Calculated properties

DFT (r2SCAN) run on B6P (R-3m), at 600 K finished: κ_ph ∥ a = 71 W m⁻¹ K⁻¹, lattice contribution to the b-axis thermal conductivity = 71 W m⁻¹ K⁻¹, κ_L along c = 65 W m⁻¹ K⁻¹
DFT (r2SCAN) run on tetragonal NiBa2N2 (I4/mmm), temperature: 300 K finished: phonon thermal conductivity (κ_ph) = 3.7 W m⁻¹ K⁻¹, κ_lat without phonon-isotope scattering = 3.7 W m⁻¹ K⁻¹, lattice thermal conductivity at a crystallite size of 100 nm = 2.6 W m⁻¹ K⁻¹, lattice thermal diffusivity = 2.2 mm²/s, C_V per unit volume = 1.69 MJ/(m³ K), specific-heat-weighted anharmonic phonon linewidth in percent of frequency = 4.0
r²SCAN+U run on hexagonal CoO, temperature: 300 K finished: phonon thermal conductivity (κ_ph) = 55 W m⁻¹ K⁻¹, κ_lat without phonon-isotope scattering = 55 W m⁻¹ K⁻¹, lattice thermal conductivity at a crystallite size of 100 nm = 26 W m⁻¹ K⁻¹, lattice thermal diffusivity = 20 mm²/s, C_V per unit volume = 2.77 MJ/(m³ K), specific-heat-weighted anharmonic phonon linewidth in percent of frequency = 0.66
DFT (r2SCAN) run on orthorhombic TbLiO2 (Pnma), temperature: 300 K finished: κ_ph ∥ a = 6.0 W m⁻¹ K⁻¹, lattice contribution to the b-axis thermal conductivity = 6.5 W m⁻¹ K⁻¹, κ_L along c = 4.5 W m⁻¹ K⁻¹
DFT (r2SCAN) run on orthorhombic BiSrO2I (Cmcm), temperature: 300 K finished: phonon thermal conductivity (κ_ph) = 3.2 W m⁻¹ K⁻¹, κ_lat without phonon-isotope scattering = 3.2 W m⁻¹ K⁻¹, lattice thermal conductivity at a crystallite size of 100 nm = 2.5 W m⁻¹ K⁻¹, lattice thermal diffusivity = 2.0 mm²/s, C_V per unit volume = 1.58 MJ/(m³ K), specific-heat-weighted anharmonic phonon linewidth in percent of frequency = 2.2
r²SCAN+rVV10 run on tetragonal ordered MgTe0.2Se0.8 (I-4m2), temperature: 300 K finished: phonon thermal conductivity (κ_ph) = 11 W m⁻¹ K⁻¹, κ_lat without phonon-isotope scattering = 12 W m⁻¹ K⁻¹, lattice thermal conductivity at a crystallite size of 100 nm = 6.1 W m⁻¹ K⁻¹, lattice thermal diffusivity = 8.2 mm²/s, C_V per unit volume = 1.40 MJ/(m³ K), specific-heat-weighted anharmonic phonon linewidth in percent of frequency = 0.74
DFT (r2SCAN) run on 15R-SiC, temperature: 300 K finished: phonon thermal conductivity (κ_ph) = 380 W m⁻¹ K⁻¹, κ_lat without phonon-isotope scattering = 430 W m⁻¹ K⁻¹, lattice thermal conductivity at a crystallite size of 100 nm = 89 W m⁻¹ K⁻¹, lattice thermal diffusivity = 180 mm²/s, C_V per unit volume = 2.15 MJ/(m³ K), specific-heat-weighted anharmonic phonon linewidth in percent of frequency = 0.13 [experiment: SiC (4H, P63mc): thermal conductivity 4.9 W/(cm K) (very high purity, lightly n-type)]
DFT (r2SCAN) run on InAlP2 (P-4m2), at 600 K finished: κ_ph ∥ a = 18 W m⁻¹ K⁻¹, lattice contribution to the b-axis thermal conductivity = 18 W m⁻¹ K⁻¹, κ_L along c = 12 W m⁻¹ K⁻¹
DFT (r2SCAN) run on tetragonal BeCN2 (I-4m2), temperature: 300 K finished: phonon thermal conductivity (κ_ph) = 59 W m⁻¹ K⁻¹, κ_lat without phonon-isotope scattering = 59 W m⁻¹ K⁻¹, lattice thermal conductivity at a crystallite size of 100 nm = 38 W m⁻¹ K⁻¹, lattice thermal diffusivity = 25 mm²/s, C_V per unit volume = 2.36 MJ/(m³ K), specific-heat-weighted anharmonic phonon linewidth in percent of frequency = 0.64
r²SCAN+rVV10 run on trigonal CaSb4Te7 (P-3m1), temperature: 300 K finished: phonon thermal conductivity (κ_ph) = 1.4 W m⁻¹ K⁻¹, κ_lat without phonon-isotope scattering = 1.4 W m⁻¹ K⁻¹, lattice thermal conductivity at a crystallite size of 100 nm = 1.2 W m⁻¹ K⁻¹, lattice thermal diffusivity = 1.2 mm²/s, C_V per unit volume = 1.23 MJ/(m³ K), specific-heat-weighted anharmonic phonon linewidth in percent of frequency = 2.5
r²SCAN+rVV10 run on monoclinic CaSr5Se6 (C2/m), temperature: 600 K finished: phonon thermal conductivity (κ_ph) = 4.1 W m⁻¹ K⁻¹, κ_lat without phonon-isotope scattering = 4.2 W m⁻¹ K⁻¹, lattice thermal conductivity at a crystallite size of 100 nm = 3.1 W m⁻¹ K⁻¹, lattice thermal diffusivity = 3.0 mm²/s, C_V per unit volume = 1.39 MJ/(m³ K), specific-heat-weighted anharmonic phonon linewidth in percent of frequency = 2.0
r²SCAN+rVV10 run on monoclinic SbAs2P (Pm), temperature: 300 K (remark: metallic, and in good metals electrons carry most of the heat; the lattice part leaves out scattering by electrons, so may be too high) finished: phonon thermal conductivity (κ_ph) = 6.8 W m⁻¹ K⁻¹, κ_lat without phonon-isotope scattering = 6.9 W m⁻¹ K⁻¹, lattice thermal conductivity at a crystallite size of 100 nm = 4.8 W m⁻¹ K⁻¹, lattice thermal diffusivity = 4.2 mm²/s, C_V per unit volume = 1.63 MJ/(m³ K), specific-heat-weighted anharmonic phonon linewidth in percent of frequency = 0.83
DFT (r2SCAN) run on triclinic Ta2Mg2O7 (P-1), temperature: 300 K finished: κ_ph ∥ a = 3.9 W m⁻¹ K⁻¹, lattice contribution to the b-axis thermal conductivity = 4.2 W m⁻¹ K⁻¹, κ_L along c = 3.9 W m⁻¹ K⁻¹
r²SCAN+rVV10 run on monoclinic TcCl3 (C2/m), temperature: 600 K finished: κ_ph ∥ a = 4.7 W m⁻¹ K⁻¹, lattice contribution to the b-axis thermal conductivity = 5.5 W m⁻¹ K⁻¹, κ_L along c = 1.0 W m⁻¹ K⁻¹
DFT (r2SCAN) run on tetragonal Ta (P-421m), temperature: 600 K (remark: metallic, and in good metals electrons carry most of the heat; by r2SCAN, their part is 3.7 W/(m K) at 300 K; the lattice part leaves out scattering by electrons, so may be too high) finished: κ_ph ∥ a = 3.3 W m⁻¹ K⁻¹, lattice contribution to the b-axis thermal conductivity = 3.3 W m⁻¹ K⁻¹, κ_L along c = 5.9 W m⁻¹ K⁻¹
r²SCAN+rVV10 run on SrMnGe (P4/nmm), at 300 K finished: κ_ph ∥ a = 7.6 W m⁻¹ K⁻¹, lattice contribution to the b-axis thermal conductivity = 7.6 W m⁻¹ K⁻¹, κ_L along c = 4.2 W m⁻¹ K⁻¹